tetragonal Eu1 Gd1 Mg2 in P4/mmm, #123
functional: r²SCAN
worst-axis ρ0λ: 33.5 ×10⁻¹⁶ Ω m²

monoclinic La1 P2 Pd8 in C2/m, #12
functional: r²SCAN
worst-axis ρ0λ: 24.8 ×10⁻¹⁶ Ω m²

BiSn3Te6 in P21/m
functional: r2SCAN+rVV10
worst-axis ρ0λ: 163 ×10⁻¹⁶ Ω m²

monoclinic Mn3 Ti1 in C2/m, #12
functional: r²SCAN
worst-axis ρ0λ: 58.2 ×10⁻¹⁶ Ω m²

K2Ni12As7 in P-6
functional: r²SCAN
worst-axis ρ0λ: 41.6 ×10⁻¹⁶ Ω m²

monoclinic Cu2 La2 Zn3 in C2/m, #12
functional: r²SCAN
worst-axis ρ0λ: 22.5 ×10⁻¹⁶ Ω m²

monoclinic Ba2 Ga2 Zn1 in C2/m, #12
functional: r²SCAN
worst-axis ρ0λ: 33.7 ×10⁻¹⁶ Ω m²

tetragonal As2 K1 Rh2 in I4/mmm, #139
functional: r²SCAN
worst-axis ρ0λ: 149 ×10⁻¹⁶ Ω m²

monoclinic Au3 Ga3 Pd1 in C2/m, #12
functional: r²SCAN
worst-axis ρ0λ: 24.6 ×10⁻¹⁶ Ω m²

rhombohedral Au4 Ba1 In2 Mg1 in R-3m, #166
functional: r²SCAN
worst-axis ρ0λ: 39.4 ×10⁻¹⁶ Ω m²

V3WMo3 in P21/m
functional: r²SCAN
worst-axis ρ0λ: 10.1 ×10⁻¹⁶ Ω m²

tetragonal Au1 Pd6 Pu1 in P4/mmm, #123
functional: r²SCAN
worst-axis ρ0λ: 22.2 ×10⁻¹⁶ Ω m²